{"formula": "Si(001)-(2×1):H", "case": "reaction SiH3CH3(g) + H* → SiH2CH3* + H2(g) (exchange with a surface group; the two bonds swap partners) at a surface Ge atom next to Ge, 2.36 nm² cell", "xc": "r²SCAN+rVV10", "Si-Ge distance at the transition state (a bond that the reaction forms) [Å]": 3.72, "H-H distance at the transition state (a bond that the reaction forms) [Å]": 0.80, "Si-H distance at the transition state (a bond that the reaction breaks) [Å]": 2.07, "Ge-H distance at the transition state (a bond that the reaction breaks) [Å]": 2.40, "lower bound on the transition state's imaginary frequency [cm-1]": 306}